First-principles data

Compound  Case  Theory  Remark  Thermochemical reaction threshold ΔE(0 K) [eV]
gas-phase ion-pair formation e⁻ + WCl5(NEtMe) → WCl5⁻ + NEtMe⁺ (rearranged) + e⁻  -  r2SCAN-D4//ωB97X-D3(BJ)  not checked against measurements  4.46
the gas-phase dissociative ionization e⁻ + SiH(NMe2)3 → Si(NMe2)3⁺ + H + 2 e⁻  -  B2GP-PLYP-D3(BJ)//ωB97X-D3(BJ)  not checked against measurements  8.72
dissociative electron attachment to gas-phase C7F8 producing C6F5⁻ and CF3  parent molecule: octafluorotoluene  B2GP-PLYP-D3(BJ)//ωB97X-D3(BJ)  not checked against measurements  1.37
electron-impact dissociative attachment of SOCl2 gas forming SCl2 and O⁻  -  r2SCAN-D4//ωB97X-D3(BJ)  not checked against measurements  3.19
BF(OH) + F⁺ + 2e⁻ channel in the electron ionization of gas-phase BF2(OH)  -  CCSD(T)//ωB97X-D3(BJ)  not checked against measurements  24.59
gas-phase electron-impact dissociative ionization Zr(SH) + e⁻ → SH⁺ + Zr + 2e⁻  -  r2SCAN-D4//ωB97X-D3(BJ)  not checked against measurements; a ground state's spin is unsure; an atom's spin-orbit lowering may be too small; the neutral has a lower form  14.25
electron-impact cracking of NiBr(NH2) gas to Ni(NH2)⁺ + Br + 2e⁻  -  ωB97M-V//ωB97X-D3(BJ)  not checked against measurements  11.13
gas-phase dissociative attachment (e + Sb(NH2)2 → NH2⁻ + Sb(NH2))  -  B2GP-PLYP-D3(BJ)//ωB97X-D3(BJ)  not checked against measurements; a ground state's spin is unsure  1.93
gas-phase dissociative ionization e⁻ + tBu-dad → (CH3)3CNCHCNC(CH3)3⁺ + H + 2 e⁻  parent molecule: 1,4-di-tert-butyl-1,4-diazabutadiene  ωB97M-V//ωB97X-D3(BJ)  -  9.57
gas-phase dissociative electron attachment e⁻ + RhCp(CO) → Rh(CO)⁻ + Cp  -  B2GP-PLYP-D3(BJ)//ωB97X-D3(BJ)  not checked against measurements; a ground state's spin is unsure  1.59
gas-phase dissociative ionization e⁻ + NEt3 → CH3CH2N(CH2)CH2CH3⁺ + CH3 + 2 e⁻  parent molecule: triethylamine  CCSD(T)//ωB97X-D3(BJ)  -  8.60
the gas-phase dissociative electron attachment e⁻ + CBr2I2 → CBrI2⁻ + Br  -  r2SCAN-D4//ωB97X-D3(BJ)  not checked against measurements  -0.35
electron-impact dissociative attachment of NiOCl gas forming NiCl and O⁻  -  r2SCAN-D4//ωB97X-D3(BJ)  not checked against measurements  2.78
electron-impact fragmentation of CFClBrI gas into the cation CFClI⁺ and the atomic anion Br⁻  -  B2GP-PLYP-D3(BJ)//ωB97X-D3(BJ)  not checked against measurements  7.05
the gas-phase dissociative electron attachment e⁻ + AlBr2I → AlBr2 + I⁻  -  CCSD(T)//ωB97X-D3(BJ)  not checked against measurements  0.43
gas-phase dissociative electron attachment e⁻ + ZnEtPh → ZnPh + C2H5⁻  -  B2GP-PLYP-D3(BJ)//ωB97X-D3(BJ)  not checked against measurements  3.16